{"formula": "ordered Mg0.5Cd0.5Cl2", "sg": "C2/m, no. 12", "case": "two-dimensional crystal, 1L", "xc": "r2SCAN", "ionization energy [eV]": 8.30}
{"formula": "La3CuGeSe7", "sg": "P63, no. 173", "case": "neutral germanium-on-selenium antisite defect (Ge_Se) (site 1 of 3), 24-atom supercell, referenced to the pure elements", "xc": "MACE-MPA-0 (machine-learned potential)", "formation energy E_f [eV]": 2.52}
{"formula": "ordered Ga0.5Al1.5O3", "sg": "R3, no. 146", "case": "neutral vacancy on the aluminum sublattice (V_Al) (site 3 of 3), 40-atom supercell, referenced to the pure elements", "xc": "LDA", "formation energy E_f [eV]": 12.87}
{"formula": "ZrCuSiAs", "sg": "P4/nmm, no. 129", "case": "germanium on the arsenic site (Ge_As), substitution level 1/8", "xc": "PET-OMat-S (machine-learned potential)", "substitutional energy [eV]": 0.52}
{"formula": "VCoB2(100) surface", "sg": "I-4m2, no. 119", "case": "thickness t = 5.9 Å", "xc": "PBEsol", "workfunction [eV]": 4.63}
{"formula": "GeC", "sg": "P-6m2", "case": "sheet, 2 layers", "xc": "LDA", "remark": "doubtful", "ionization energy [eV]": 4.74}
{"formula": "ordered In0.5Ga0.5P0.5As0.5(11-20) surface", "sg": "R3m, no. 160", "case": "thickness t = 6.2 Å", "xc": "PBEsol+D3(BJ)", "remark": "doubtful: it includes the strain energy of another functional's geometry", "surface energy γ [J/m^2]": 0.98}
{"formula": "Ga4Al3As7", "sg": "Cm, no. 8", "case": "neutral aluminum-on-arsenic antisite defect (Al_As) (site 3 of 7), simulation box of 42 atoms", "xc": "HSE03", "computed max. energy gap near E_F [eV]": 0.735, "computed ε(lowest unoccupied) − ε(highest occupied) [eV]": 0.000, "highest spin magnetic moment among all atomic sites [μ_B]": 0.130}